amorphous SiO2 surface carrying 4.1 × 10¹⁴ OH/cm², band of the antisymmetric C-H stretch of CH3 bonded to Si (4 modes per cell) at the reacting site after the step O-H* + SiMe3(NEt2) → O-SiMe2(NEt2)* + CH4, simulation cell of 1.5 nm² by DFT-PBEsol (remark: not checked against measurements; one small patch, and a learned potential made the glass; the product may have lower forms) -> infrared intensity per cell for polarization perpendicular to the surface 4.1 km/mol